At the rev-vdW-DF2 level, Ru(10-15)-adsorbed BH2N(C(CH3)(NCH3))(CH3) shows a d(B_ads–Ru_surf), shortest of 2.24 angstrom, a d(H_ads–Ru_surf), shortest of 1.74 angstrom, a d(N_ads–Ru_surf), shortest of 2.08 angstrom, a d(C_ads–Ru_surf), shortest of 2.12 angstrom, a length of the longest B-H bond within the adsorbed species of 1.35 angstrom and a B-N bond length of the adsorbed species of 1.55 angstrom.